Simulation summary

LaYSc2O6 (Pmn21, #31)
functional: PBEsol
enthalpy of mixing ΔH_mix from the Pnma end members LaScO3 and YScO3: 7.69 meV/atom